Q: What does r²SCAN+rVV10 give for Bi2Hg2TaO4F4 [P2_1/c, monoclinic]?
A: The spectral width of the transparent region above the lowest plasmon frequency is 2.09 eV, the spectral width of the hyperbolic region is 1.71 eV, the CIELAB chroma is 27, the CIE 1976 lightness (L*) is 51, the redness (a*) is 19 and the b* value is 19.

Task: estimate the r2SCAN result for Ca3YO4 [Pm-3m].
Answer: spectral width of the transparent region above the lowest plasmon frequency 3.24 eV, spectral width of the hyperbolic region 0.00 eV, CIELAB chroma 105, CIE 1976 lightness (L*) 69, redness (a*) 21 and b* value 103

Q: What does r2SCAN give for Mg2HfZr3N6 [C2, monoclinic]?
A: The spectral width of the transparent region above the lowest plasmon frequency is 0.00 eV, the spectral width of the hyperbolic region is 0.00 eV, the CIELAB chroma is 26, the CIE 1976 lightness (L*) is 38, the redness (a*) is 20 and the b* value is -17.

Task: estimate the r2SCAN result for Y6Bi2O7 [P-4m2, tetragonal].
Answer: spectral width of the transparent region above the lowest plasmon frequency 0.77 eV, spectral width of the hyperbolic region 1.78 eV, CIELAB chroma 48, CIE 1976 lightness (L*) 50, redness (a*) 47 and b* value 10

Q: What does r²SCAN+rVV10 give for CaY7Bi2Se6 [Fm-3m, cubic]?
A: The spectral width of the transparent region above the lowest plasmon frequency is 0.00 eV, the spectral width of the hyperbolic region is 0.00 eV, the CIELAB chroma is 13, the CIE 1976 lightness (L*) is 44, the redness (a*) is 1 and the b* value is -13.

Q: What does r2SCAN give for Mg3TaN3F [Pm-3m, cubic]?
A: The spectral width of the transparent region above the lowest plasmon frequency is 1.61 eV, the spectral width of the hyperbolic region is 0.00 eV, the CIELAB chroma is 58, the CIE 1976 lightness (L*) is 50, the redness (a*) is 38 and the b* value is 44.

Q: What does r²SCAN+rVV10 give for In2Ge2O6F [Fd-3m, cubic]?
A: The spectral width of the transparent region above the lowest plasmon frequency is 0.01 eV, the spectral width of the hyperbolic region is 0.00 eV, the CIELAB chroma is 18, the CIE 1976 lightness (L*) is 34, the redness (a*) is 0.00 and the b* value is -18.

Q: What does r2SCAN give for Mg8Ti4O7N5 [C2/m]?
A: The spectral width of the transparent region above the lowest plasmon frequency is 0.00 eV, the spectral width of the hyperbolic region is 1.45 eV, the CIELAB chroma is 10, the CIE 1976 lightness (L*) is 48, the redness (a*) is -5 and the b* value is 9.

Q: What does r2SCAN give for Na3GaV2O4 [R-3m, rhombohedral]?
A: The spectral width of the transparent region above the lowest plasmon frequency is 0.00 eV, the CIELAB chroma is 9, the CIE 1976 lightness (L*) is 80, the redness (a*) is 2, the b* value is 9 and the minimum principal-axis plasma energy ħω_p,min is 0.16 eV.

Q: What does r2SCAN give for YSnSe3 [Imm2, orthorhombic]?
A: The spectral width of the transparent region above the lowest plasmon frequency is 0.03 eV, the spectral width of the hyperbolic region is 0.47 eV, the CIELAB chroma is 4, the CIE 1976 lightness (L*) is 60, the redness (a*) is 4 and the b* value is -1.

Task: estimate the r²SCAN+D4 result for Y2NF2 [P-3m1, trigonal].
Answer: spectral width of the transparent region above the lowest plasmon frequency 0.28 eV, spectral width of the hyperbolic region 1.67 eV, CIELAB chroma 39, CIE 1976 lightness (L*) 66, redness (a*) 17 and b* value 36

Task: estimate the r²SCAN+rVV10 result for Ca2HfN2 [R-3m].
Answer: spectral width of the transparent region above the lowest plasmon frequency 0.00 eV, spectral width of the hyperbolic region 0.69 eV, CIELAB chroma 24, CIE 1976 lightness (L*) 60, redness (a*) 18 and b* value 16

Q: What does r2SCAN give for Dy2PCl2 [P-3m1]?
A: The spectral width of the transparent region above the lowest plasmon frequency is 0.59 eV, the spectral width of the hyperbolic region is 1.46 eV, the CIELAB chroma is 21, the CIE 1976 lightness (L*) is 47, the redness (a*) is -5 and the b* value is -21.

Task: estimate the r²SCAN+rVV10 result for KBaBi2O6 [Fm-3m].
Answer: spectral width of the transparent region above the lowest plasmon frequency 0.43 eV, spectral width of the hyperbolic region 0.00 eV, CIELAB chroma 14, CIE 1976 lightness (L*) 34, redness (a*) -10 and b* value -9

Q: What does r2SCAN give for ZnSb3O8 [P-421m]?
A: The spectral width of the transparent region above the lowest plasmon frequency is 0.16 eV, the spectral width of the hyperbolic region is 0.38 eV, the CIELAB chroma is 12, the CIE 1976 lightness (L*) is 32, the redness (a*) is 9 and the b* value is -8.

Q: What does r2SCAN give for Sr4TiNb3O12 [P4/mmm]?
A: The spectral width of the transparent region above the lowest plasmon frequency is 2.60 eV, the spectral width of the hyperbolic region is 0.00 eV, the CIELAB chroma is 67, the CIE 1976 lightness (L*) is 32, the redness (a*) is 66 and the b* value is 6.

Task: estimate the r²SCAN+rVV10 result for AlTiN2 [R-3m, rhombohedral].
Answer: spectral width of the transparent region above the lowest plasmon frequency 0.50 eV, spectral width of the hyperbolic region 0.82 eV, CIELAB chroma 43, CIE 1976 lightness (L*) 51, redness (a*) 43 and b* value -4

Task: estimate the r2SCAN result for SrLaC4 [P2/c, monoclinic].
Answer: spectral width of the transparent region above the lowest plasmon frequency 0.44 eV, spectral width of the hyperbolic region 0.00 eV, CIELAB chroma 35, CIE 1976 lightness (L*) 34, redness (a*) 35 and b* value -2

Task: estimate the r2SCAN result for CsCu3S3 [Pm-3n, cubic].
Answer: spectral width of the transparent region above the lowest plasmon frequency 0.00 eV, spectral width of the hyperbolic region 0.00 eV, CIELAB chroma 16, CIE 1976 lightness (L*) 32, redness (a*) 7 and b* value -15

Q: What does r2SCAN give for Sc5Se4S2 [C2/m, monoclinic]?
A: The spectral width of the transparent region above the lowest plasmon frequency is 0.00 eV, the spectral width of the hyperbolic region is 0.00 eV, the CIELAB chroma is 20, the CIE 1976 lightness (L*) is 41, the redness (a*) is 8 and the b* value is -18.

Task: estimate the r²SCAN+rVV10 result for NaSc2ZrO2N2 [R-3m, rhombohedral].
Answer: spectral width of the transparent region above the lowest plasmon frequency 0.91 eV, spectral width of the hyperbolic region 0.41 eV, CIELAB chroma 63, CIE 1976 lightness (L*) 58, redness (a*) 51 and b* value 38

Q: What does r²SCAN+rVV10 give for Pt2S5 [Pmmm, orthorhombic]?
A: The spectral width of the transparent region above the lowest plasmon frequency is 0.00 eV, the spectral width of the hyperbolic region is 0.50 eV, the CIELAB chroma is 9, the CIE 1976 lightness (L*) is 68, the redness (a*) is -2 and the b* value is -8.

Q: What does r²SCAN+rVV10 give for LiSc3S4 [R-3m, rhombohedral]?
A: The spectral width of the transparent region above the lowest plasmon frequency is 0.47 eV, the spectral width of the hyperbolic region is 0.49 eV, the CIELAB chroma is 28, the CIE 1976 lightness (L*) is 38, the redness (a*) is 26 and the b* value is -11.

Task: estimate the r2SCAN result for Sc5Hf2N7 [C2/m, monoclinic].
Answer: spectral width of the transparent region above the lowest plasmon frequency 0.83 eV, spectral width of the hyperbolic region 0.00 eV, CIELAB chroma 46, CIE 1976 lightness (L*) 32, redness (a*) 36 and b* value -28